Simulation summary

Task: estimate the HSE06 hybrid DFT result for interstitial Ag in 3R-MoS2 [R3m].
Answer: nearest-neighbor Ag-S distance (charge state +1) 2.47 Å and nearest-neighbor Ag-S distance (charge state 0) 2.47 Å

Task: estimate the r2SCAN+rVV10 result for silver replacing hafnium in CdI2-type HfS2 (remark: this charge state isn't settled).
Answer: nearest-neighbor Ag-S distance (charge state -1) 2.44 Å and off-centre displacement of the Ag atom at charge -1 0.00 Å